Calculated properties

When the reaction BCl3(g) → BCl2* + Cl* (dissociative adsorption) at two bonded surface atoms (bare Ge and bare Ge) on otherwise H-covered Ge(110) (1.36 nm² cell) is calculated with transition-state theory on rev-vdW-DF2//r2SCAN+rVV10 (remark: r2SCAN+rVV10 missed its lab check on barriers; a barrierless path may exist), the log10 of the reaction rate per free site in s⁻¹ from the gas at 1 Torr and 300 °C is 3.3, the log10 of the reaction rate per free site in s⁻¹ from the gas at 1 Torr and 400 °C is 3.1, the log10 of the reaction rate per free site in s⁻¹ from the gas at 1 Torr and 500 °C is 3.0, the log k (base 10, s⁻¹) referenced to the adsorbed state, T = 300 °C is 11.5, the log k (base 10, s⁻¹) referenced to the adsorbed state, T = 400 °C is 11.5 and the log k (base 10, s⁻¹) referenced to the adsorbed state, T = 500 °C is 11.6.
We ran HSE06 (relaxed in HSE06) on amorphous InGaZnO₄ with one O atom replaced by F (oxygen position formerly bound to gallium (1.84 Å), zinc (1.96 Å) and indium (2.19 Å)) (remark: a learned potential made the glass; not checked against measurements; one site in one model) and found that its Fermi level, counted upwards from the conduction band minimum, at which the ion takes two electrons and parts into a neutral O vacancy and a distant ion (charge +1) is 0.77 eV.
We ran DD-PBE0 on HSE06 geometries on Tc on Hf's site in monoclinic HfO2 [P21/c] (charge 0, spin 3/2, about C1 symmetry, nucleus: Tc with 6 O at 1.93 to 2.16 Å, part of the defect and with the most spin) and found that its local spin population from Voronoi analysis is 2.437 electrons.
We ran r2SCAN+rVV10 on antipolar orthorhombic (Pbca) ZrO2 with Si on 3.12% of the cation sites and Ce on 3.12% of the cation sites (stress-free, one quasi-random Zr30SiCeO64 cell) and found that its volume per cation is 33.68 Å^3.